Calculated properties

With PBEsol, we obtain for a (110)-oriented MoPt surface in Pmma, #51 (4.6 Å film) a density of states N(E) averaged over approximately E$_F$ ± 0.2 eV of 1.036 states/eV per atom.
Calculations on a neutral silver-site vacancy (next to 9 Ag and 3 Cu) in Ag$_4$Cu$_3$ in R-3m, #166 (28-atom cell, Ag-rich) with rev-vdW-DF2 (remark: doubtful: it includes the strain energy of another functional's geometry) yield a formation enthalpy of 0.8 eV.
Calculations on a neutral indium-on-nickel antisite defect (next to 4 In and 8 Ni) in ordered Ni$_3$In$_{0.5}$Ga$_{0.5}$ in P4/mmm, #123 (32-atom cell, from the pure elements) with r²SCAN+rVV10 yield a formation enthalpy of 0.9 eV.
Calculations on RbMgRhCl$_6$ in P312, #149 with HISS yield a calculated band gap E$_g$ of 4.5 eV.